crystal, symmetry, case, functional, shortest Pd–Si bond length at peak stress among bonds present in the unstrained crystal [angstrom], d_max(Pd–Si) at peak stress over pairs that are neighbors at zero strain [angstrom], min. Pd-Pd distance at max. stress (neighbors defined at zero strain) [angstrom], longest Pd–Pd bond length at peak stress (bonds as defined in the unstrained crystal) [angstrom], min. Si-Si distance at max. stress (neighbors defined at zero strain) [angstrom], longest Si–Si bond length at peak stress (bonds as defined in the unstrained crystal) [angstrom]
PdSi, Pnma, "MnP-type structure, axes b < a < c, in tension along [001], other stresses relaxed", r²SCAN, 2.48, 2.76, 2.88, 3.08, 2.6, 2.60